compound  symmetry  case  method  result
LiMn₂Rh₃  #123  -  PET-OMat-S (machine-learned potential)  shear modulus (Hill average) 65.72 GPa; Young's modulus (Hill average) 171.0 GPa; elastic constant C11 207.8 GPa; elastic constant C12 120.3 GPa; elastic constant C13 108.1 GPa; elastic constant C33 199.7 GPa
Ca2Zn2GeSn  P-6m2  -  PET-OMat-S (machine-learned potential)  shear modulus (Hill average) 35.41 GPa; Young's modulus (Hill average) 84.11 GPa; elastic constant C11 121.2 GPa; elastic constant C12 30.34 GPa; elastic constant C13 22.64 GPa; elastic constant C33 49.50 GPa
Y₂IrCu₃  #166  -  PET-OMat-S (machine-learned potential)  shear modulus (Hill average) 38.17 GPa; Young's modulus (Hill average) 102.6 GPa; elastic constant C11 155.8 GPa; elastic constant C12 94.86 GPa; elastic constant C13 77.87 GPa; elastic constant C33 177.6 GPa
double perovskite Ba₂NiWO₆  -  -  SevenNet-l3i5 (machine-learned potential)  shear modulus (Hill average) 65.17 GPa; Young's modulus (Hill average) 168.6 GPa; elastic constant C11 205.9 GPa; elastic constant C12 101.3 GPa; elastic constant C44 75.51 GPa; Poisson's ratio (Hill average) 0.294
ordered Zn₀.₂Hg₀.₈S₀.₄Se₀.₆  #44  -  Stillinger-Weber (force field)  shear modulus (Hill average) 22.05 GPa; Young's modulus (Hill average) 58.98 GPa; Poisson's ratio (Hill average) 0.337; longitudinal speed of sound in a polycrystal 3.454 km/s; transverse speed of sound in a polycrystal 1.711 km/s; elastic Debye temperature 193.6 K
Ru₆Zn₅P  #71  -  PET-OMat-S (machine-learned potential)  shear modulus (Hill average) 59.36 GPa; Young's modulus (Hill average) 159.6 GPa; Poisson's ratio (Hill average) 0.344; longitudinal speed of sound in a polycrystal 5.051 km/s; transverse speed of sound in a polycrystal 2.463 km/s; elastic Debye temperature 344.8 K
SrGeCl₆  #225  -  SevenNet-0 (machine-learned potential)  shear modulus (Hill average) 9.64 GPa; Young's modulus (Hill average) 24.86 GPa; elastic constant C11 59.48 GPa; elastic constant C12 -0.22 GPa; elastic constant C44 3.42 GPa; Poisson's ratio (Hill average) 0.289
SiTe  #36  initial space group Cmc21  vdW-DF  shear modulus (Hill average) 16.52 GPa; Young's modulus (Hill average) 41.94 GPa; Poisson's ratio (Hill average) 0.269
CdSnZn2Te4  Ama2  -  SevenNet-l3i5 (machine-learned potential)  shear modulus (Hill average) 6.72 GPa; Young's modulus (Hill average) 18.79 GPa; highest zone-centre vibration of the computed cell 177.9 cm⁻¹; energy relative to the I-4 order 4.918 meV/atom; Poisson's ratio (Hill average) 0.399; longitudinal speed of sound in a polycrystal 2.769 km/s
ScHf₂N₃  #164  -  PET-OMAD-S (machine-learned potential)  shear modulus (Hill average) 168.3 GPa; Young's modulus (Hill average) 407.1 GPa; elastic constant C11 451.0 GPa; elastic constant C12 114.2 GPa; elastic constant C13 138.6 GPa; elastic constant C33 420.4 GPa
W₂MoSi₂  #127  -  r2SCAN  shear modulus (Hill average) 102.8 GPa; Young's modulus (Hill average) 272.5 GPa; elastic constant C11 353.6 GPa; elastic constant C12 228.3 GPa; elastic constant C13 208.2 GPa; elastic constant C33 347.6 GPa
La₄Ta₂O₁₁  #2  -  SevenNet-l3i5 (machine-learned potential)  shear modulus (Hill average) 58.67 GPa; Young's modulus (Hill average) 152.9 GPa; Poisson's ratio (Hill average) 0.303; longitudinal speed of sound in a polycrystal 5.352 km/s; transverse speed of sound in a polycrystal 2.846 km/s; elastic Debye temperature 386.1 K
Hg6S5Se  C222  -  PET-OMat-S (machine-learned potential)  shear modulus (Hill average) 17.03 GPa; Young's modulus (Hill average) 45.66 GPa; Poisson's ratio (Hill average) 0.340; longitudinal speed of sound in a polycrystal 3.119 km/s; transverse speed of sound in a polycrystal 1.535 km/s; elastic Debye temperature 169.7 K
In3AlAs2Sb2  Pmm2  -  PBEsol  shear modulus (Hill average) 24.80 GPa; Young's modulus (Hill average) 64.11 GPa; Poisson's ratio (Hill average) 0.292; Vickers hardness (empirical estimate) 3.745 GPa; longitudinal speed of sound in a polycrystal 3.990 km/s; transverse speed of sound in a polycrystal 2.161 km/s
AcLaTl2Te3Se  Cm  Cm order with 50% unlike pairs  PET-OMat-S (machine-learned potential)  shear modulus (Hill average) 14.26 GPa; Young's modulus (Hill average) 36.05 GPa; highest zone-centre vibration of the computed cell 126.7 cm⁻¹; energy relative to the Pm order 2.906 meV/atom; Poisson's ratio (Hill average) 0.264; longitudinal speed of sound in a polycrystal 2.589 km/s
Sr₂AuSbO₆  #12  constrained to the Sr₂AuBiO₆ lattice  MACE-MPA-0 (machine-learned potential)  shear modulus (Hill average) 30.08 GPa; Young's modulus (Hill average) 79.20 GPa; Poisson's ratio (Hill average) 0.317; longitudinal speed of sound in a polycrystal 4.246 km/s; transverse speed of sound in a polycrystal 2.200 km/s; elastic Debye temperature 292.4 K
Be2Sn2P3Bi  C2  -  r2SCAN  shear modulus (Hill average) 45.71 GPa; Young's modulus (Hill average) 112.1 GPa; Poisson's ratio (Hill average) 0.226; longitudinal speed of sound in a polycrystal 4.976 km/s; transverse speed of sound in a polycrystal 2.961 km/s
Y₄CuSeS₂  #10  -  MACE-MPA-0 (machine-learned potential)  shear modulus (Hill average) 42.44 GPa; Young's modulus (Hill average) 106.5 GPa; Poisson's ratio (Hill average) 0.255; longitudinal speed of sound in a polycrystal 5.000 km/s; transverse speed of sound in a polycrystal 2.866 km/s; elastic Debye temperature 335.3 K
ordered Hg₀.₂₅Mg₀.₇₅S₀.₇₅Te₀.₂₅  #160  constrained to the HgCd₃S₃Te lattice  r2SCAN  shear modulus (Hill average) 18.66 GPa; Young's modulus (Hill average) 47.88 GPa; elastic constant C11 66.92 GPa; elastic constant C12 23.63 GPa; elastic constant C13 19.49 GPa
ordered Hg₀.₂₅Zn₀.₇₅S₀.₂₅Se₀.₇₅  #8  -  Stillinger-Weber (force field)  shear modulus (Hill average) 28.01 GPa; Young's modulus (Hill average) 74.02 GPa; Poisson's ratio (Hill average) 0.321; longitudinal speed of sound in a polycrystal 4.238 km/s; transverse speed of sound in a polycrystal 2.174 km/s; elastic Debye temperature 253.8 K
Mn3Se4  Fd-3m  on the lattice of Ni3Se4  SevenNet-0 (machine-learned potential)  shear modulus (Hill average) 25.61 GPa; Young's modulus (Hill average) 68.77 GPa; elastic constant C11 112.1 GPa; elastic constant C12 53.02 GPa; elastic constant C44 23.29 GPa; Poisson's ratio (Hill average) 0.342
Co2SiGe  P21  -  SevenNet-0 (machine-learned potential)  shear modulus (Hill average) 66.55 GPa; Young's modulus (Hill average) 177.2 GPa; Poisson's ratio (Hill average) 0.332; longitudinal speed of sound in a polycrystal 5.827 km/s; transverse speed of sound in a polycrystal 2.924 km/s; elastic Debye temperature 430.6 K
ordered Hg₀.₂₅Cd₀.₇₅S₀.₇₅Te₀.₂₅  #160  -  Stillinger-Weber (force field)  shear modulus (Hill average) 29.38 GPa; Young's modulus (Hill average) 75.06 GPa; elastic constant C11 95.28 GPa; elastic constant C12 34.28 GPa; elastic constant C13 35.34 GPa; elastic constant C33 105.8 GPa
Sr₄GeSeCl₂  #10  -  PET-OMAD-S (machine-learned potential)  shear modulus (Hill average) 17.07 GPa; Young's modulus (Hill average) 42.11 GPa; Poisson's ratio (Hill average) 0.234; longitudinal speed of sound in a polycrystal 3.546 km/s; transverse speed of sound in a polycrystal 2.091 km/s; elastic Debye temperature 220.9 K